zb-GaN:Er with Er on 4.17% of cation sites, stress-free, one quasi-random Ga46Er2N48 cell by DFT-LDA (remark: not checked against measurements) → relative energy with respect to the wurtzite phase 16.3 meV per formula unit
Zn+Hf co-substituted rocksalt GaN (cation-site fractions: 12.5% Zn, 12.5% Hf), stress-free, one quasi-random Ga36Zn6Hf6N48 cell by GGA-PBEsol (remark: the same calculation in r2SCAN+rVV10 missed its lab check) → relative energy with respect to the wurtzite phase 568.7 meV per formula unit
layered h-GaN (constrained flat) with 41.7% Sc on the cation sublattice and the dopants restricted to every other c-plane, stress-free, Ga28Sc20N48 cell by r²SCAN (remark: not checked against measurements) → relative energy with respect to the wurtzite phase 166.5 meV per formula unit
layered hexagonal Al0.67Sc0.33N doped with 2.08 cat% La, held flat, stress-free, one quasi-random Al31Sc16LaN48 cell by DFT-LDA (remark: not checked against measurements) → relative energy with respect to the wurtzite phase 58.2 meV per formula unit
layered hexagonal (held flat) AlN with Er on 41.7% of the cation sites, stress-free, one quasi-random Al28Er20N48 cell by HSE06 on r2SCAN+rVV10 geometries (remark: not checked against measurements) → relative energy with respect to the wurtzite phase 153.2 meV per formula unit
zb-GaN:Mg,Nb with Mg on 16.7% and Nb on 8.33% of cation sites, stress-free, one quasi-random Ga36Mg8Nb4N48 cell by DFT-LDA (remark: not checked against measurements) → relative energy with respect to the wurtzite phase 75.2 meV per formula unit
rock salt AlN with Zn on 16.7% of the cation sites and Zr on 16.7% of the cation sites, stress-free, one quasi-random Al32Zn8Zr8N48 cell by r²SCAN (remark: the same calculation in r2SCAN+rVV10 missed its lab check) → relative energy with respect to the wurtzite phase 310.1 meV per formula unit
rock salt Al0.67Sc0.33N with Ga on 16.7% of the cation sites, stress-free, one quasi-random Al24Sc16Ga8N48 cell by HSE06 on r2SCAN+rVV10 geometries (remark: the same calculation in r2SCAN+rVV10 missed its lab check) → relative energy with respect to the wurtzite phase 195.4 meV per formula unit
vacancy-compensated layered hexagonal Al0.67Sc0.33N (buckling fixed at zero, 6.25 cation% Ca, 2.08% of N sites vacant), stress-free, one quasi-random Al29Sc16Ca3N47 cell by r²SCAN (remark: not checked against measurements) → relative energy with respect to the wurtzite phase 72.6 meV per formula unit
Ca+Zr co-substituted rocksalt GaN (cation-site fractions: 8.33% Ca, 8.33% Zr), stress-free, one quasi-random Ga40Ca4Zr4N48 cell by DFT-LDA (remark: the same calculation in r2SCAN+rVV10 missed its lab check) → relative energy with respect to the wurtzite phase 570.4 meV per formula unit
zinc-blende AlN with charge-compensating vacancies on 2.08% of the cation sublattice and 2.08% of the N sublattice, stress-free, Al47N47 cell by r²SCAN (remark: not checked against measurements) → relative energy with respect to the wurtzite phase 63.4 meV per formula unit
zinc blende GaN with Sr on 8.33% of the cation sites and Zr on 8.33% of the cation sites, stress-free, one quasi-random Ga40Sr4Zr4N48 cell by HSE06 on r2SCAN+rVV10 geometries (remark: not checked against measurements) → relative energy with respect to the wurtzite phase 34.6 meV per formula unit